[r2SCAN] low-density a-InGaZnO4 model with ρ = 5.53 g·cm⁻³, O atom (bonded to 3 In and 1 Ga; 3.10 Å from the defect) at an O vacancy holding one H (charge -1; as H on metal; the missing O was bonded to 4 In; nearest metals In at 1.9 Å, In at 2.0 Å, In at 2.5 Å, In at 2.7 Å and Ga at 3.6 Å) (remark: not checked against measurements; a learned potential made the glass; metals trap two of the electrons, and in HSE06 such forms are almost never as stable as charge +1; includes a lasting rearrangement of the glass; without the cell's charged background, about 0.2 eV higher per unit of positive charge; with the core hole its sign may differ): initial-state O 1s binding-energy shift (relative to its element's mean in the defect-free film) = -0.19 eV, initial-state O 1s binding-energy shift (relative to the same atom without the defect) = -0.03 eV